DFT results

Within r2SCAN+rVV10, a free-standing (001) film of 6 cation layers cut from polar orthorhombic (Pca21) Hf0.5Zr0.5O2 (polar axis c, Hf and Zr in alternate planes, with 1 HF taken up on each face per 26 Å² cell, faces named by its polarization as cut) (remark: not checked against measurements; the film left that phase as it relaxed, and what it became depends on the search; sensitive to the arrangement of H) is found to have a vacuum-level shift on going from the negatively to the positively polarised face of -0.36 eV.